Q: What does GGA-PBEsol give for Cd6Si2N (#225) (cell parameters taken from Mg6Si2N)?
A: The electronic density of states near the Fermi level (within about 0.2 eV) is 0.272 states/eV per atom.

Task: estimate the BLYP result for Hf2GaN (#194) (remark: doubtful: it includes the strain energy of another functional's geometry).
Answer: E_f -1.12 eV atom⁻¹

Q: What does HSE give for InAl3SbAs3 (P3m1) (-1.5% biaxial strain in the (10-10) plane) (remark: without LO-TO splitting)?
A: The highest Γ-point phonon frequency is 385 cm⁻¹.

Task: estimate the GGA-PBEsol result for WTaRuNi (#47) (remark: without LO-TO splitting).
Answer: highest Γ-point phonon frequency 238 cm⁻¹

Q: What does PBEsol+D3(BJ) give for AsOF (#33)?
A: The theoretical direct gap Eg,dir is 4.238 eV.

Task: estimate the GGA-PBEsol result for CoPdAg2In (#156) ((0001) plane strained biaxially by +1.6%).
Answer: softest optical mode frequency at q = 0 (negative if unstable) 86.73 cm⁻¹

Task: estimate the rVV10 result for InGa3Te4I4 (#1).
Answer: mean Ga–neighbor distance (4 nearest neighbors) 2.698 Å

Task: estimate the r²SCAN result for AgAuSnO2 (C2/c).
Answer: mean Sn–neighbor distance (4 nearest neighbors) 2.226 Å

Task: estimate the r²SCAN result for Hf2RuN3 (#139).
Answer: average volume per atom 11.2 Å^3/atom

Q: What does r2SCAN+SOC give for Mg3Zr2Ru (P4/mmm)?
A: The E_f is -0.17 eV atom⁻¹.

Q: What does r²SCAN give for BiTe2 (#12)?
A: The E_f is -0.16 eV atom⁻¹.

Task: estimate the r²SCAN result for TlAlNAs (R3m).
Answer: bulk modulus B 57 GPa

Q: What does r²SCAN give for CsKBr2 (#166) (at a pressure of 2 GPa) (remark: without LO-TO splitting)?
A: The highest Γ-point phonon frequency is 143 cm⁻¹.

Q: What does WC give for Li3Tl (#225) ((111) plane strained biaxially by +0.5%)?
A: The electronic density of states near the Fermi level (within about 0.2 eV) is 0.393 states/eV per atom and the average vF is 8.433 10⁵ m/s.

Q: What does vdW-DF3-opt2 give for ZrPd5 (#65)?
A: The average volume per atom is 15.7 Å^3/atom.

Task: estimate the SG4 result for Hf2Ta3VC6 (#156).
Answer: average volume per atom 11.0 Å^3/atom

Q: What does EAM (force field) give for TaFePtPd (#119) ((001) plane strained biaxially by +2%) (remark: doubtful: it relaxed to a cell whose proportions differ from the given one's by over 8%; without LO-TO splitting)?
A: The highest Γ-point phonon frequency is 209 cm⁻¹.

Task: estimate the PET-OMat-S (machine-learned potential) result for In2CoNiSb2 (#160) ((10-10) plane strained biaxially by +0.5%).
Answer: average volume per atom 20.3 Å^3/atom

Q: What does GGA-PBEsol give for Cu4TiTe4 (I-42m) (+0.75% uniaxial strain along [110])?
A: The average volume per atom is 23.0 Å^3/atom.

Task: estimate the r²SCAN result for Mg4NiRh (Cmmm) (-3% biaxial strain in the (010) plane).
Answer: lattice parameter a 4.226 Å, unit-cell parameter b 10.29 Å, lattice parameter c 4.437 Å, crystal density 4.453 g/cm3, average nearest-neighbor distance 2.580 Å and shortest Rh nearest-neighbour distance 2.587 Å

Experimentally, unstrained BP (cubic, F-43m) has a static permittivity of 11 (298 K).
Q: What does BLYP give for zinc-blende BP (uniaxial [110] strain of -2%)?
A: The static dielectric constant κ is 8.9.

Task: estimate the DFT-LDA result for TaGe2 (#139).
Answer: E_f -0.28 eV atom⁻¹

Task: estimate the PET-OMAD-S (machine-learned potential) result for ZrTiS4 (#2).
Answer: Γ-point frequency of the computational cell's topmost phonon branch 397.2 cm⁻¹ and alloy formation enthalpy from the P21/c parent compounds TiS2 and ZrS2 13.19 meV atom⁻¹

Task: estimate the HSE result for CsScTe2 (#15).
Answer: theoretical band gap Eg 2.26 eV

Q: What does GGA-PBEsol give for La3Mg2Ga (P-3m1) (on the lattice of La3In2Ga)?
A: The softest optical mode frequency at q = 0 (negative if unstable) is 52.99 cm⁻¹.

Q: What does GGA-PBEsol give for Li4CdN2 (R-3m)?
A: The average volume per atom is 10.9 Å^3/atom.

Q: What does GGA-PBEsol give for Lu3Sb2S (P-3m1)?
A: The elastic tensor component C33 is 122.4 GPa, the elastic tensor component C44 is 70.15 GPa, the directionally averaged bare plasma frequency is 3.568 eV, the bare in-plane plasma frequency ωp,ab is 3.967 eV, the ωp ∥ c is 2.593 eV and the orientationally averaged ρλ figure of merit is 25.94 10⁻¹⁶ Ω m².

Task: estimate the r²SCAN result for In2SbBi (#115) (remark: without LO-TO splitting).
Answer: highest Γ-point phonon frequency 166 cm⁻¹

Q: What does GGA-PBEsol give for Sr5SSe4 (#139) (at a pressure of 1 GPa)?
A: The average volume per atom is 28.5 Å^3/atom.

Task: estimate the PET-OMat-S (machine-learned potential) result for Ni3Ge (P63/mmc) (+2.4% uniaxial strain along [1-100]).
Answer: E_strained − E_unstrained 4.075 meV atom⁻¹ and stress along the uniaxial loading direction (positive for tension) 4.732 GPa

Q: What does HSE give for BaSrCa2Bi2O (I4mm)?
A: The E_f is -1.67 eV atom⁻¹.

Q: What does r2SCAN+rVV10 give for GeNb3C3Sn (#25)?
A: The E_f is 0.17 eV atom⁻¹.